Computed values

At the PET-MAD-S 1.6 (machine-learned potential) level, AlIn2GaAs2Sb2 (space group Pmm2) shows a mean atomic volume of 28.6 Å^3/atom.
At the HSE06 level, Ca5CdO6 (space group Cm, no. 8) shows a calculated lowest direct band-gap energy E_dir of 3.950 eV.
According to PET-OMat-S (machine-learned potential), TaVMoO8 (space group P1) (P1 order with 80% unlike pairs) has a mean atomic volume of 13.8 Å^3/atom.
At the r²SCAN level, Ba2HfPbO6 (space group P4/mmm, no. 123) (+1.2% uniaxial strain along [001]) (remark: doubtful) shows a reciprocal of the direction-averaged inverse hole effective mass of 0.578 m_0.